Calculated properties

| Formula | Symmetry | Method | Result |
|---|---|---|---|
| ZnGa₂SnN₄ | P4̄2m | r²SCAN | ρ_calc 6.37 g/cm3; energy relative to the most stable decomposition products 24 meV per atom; crystal binding energy relative to isolated atoms 4.04 eV per atom |
| Ti4Ta2C5 | C2/m | r²SCAN | bulk modulus K 231 GPa |